Calculations on Zr on Mg's site in MgO (space group Fm-3m) (net spin 1 μB at charge +1 and 2 μB at charge 0) with r2SCAN yield a generalized coordinate change ΔQ, charge states +1/0 of 1.10 amu^½ Å and a max. atomic displacement, +1/0 of 0.11 Å.
With r2SCAN, we obtain for the arsenic–hydrogen complex (As_Si–H_i) in 4H-SiC (space group P6_3mc) (hexagonal Si site, spin moment 0 μB in charge state +2 and 1 μB in charge state +1, metastable in charge state +1) (remark: one charge is never the lowest (negative U); the pair isn't bound at some charges) a generalized coordinate change ΔQ, charge states +2/+1 of 1.68 amu^½ Å and a max. atomic displacement, +2/+1 of 1.12 Å.